Computed values

diamond-cubic germanium, point defect Pt$_{Ge}$, at the measured lattice, charge -1, spin 1/2, about Cs symmetry, nucleus: Ge with 4 Ge at 2.45 Å, 6.26 Å from the atom with the most spin, mean of 2 alike
functional: PBEsol on HSE06 geometries
remark: not a gapped ground state in this method; sensitive to the k-mesh; rough, as it's sensitive to the k-mesh; the isotropic part lacks core polarization
isotropic component of the germanium-73 hyperfine tensor: -6.39 MHz
anisotropic ⁷³Ge hyperfine coupling constant b (A∥ = a + 2b): -0.30 MHz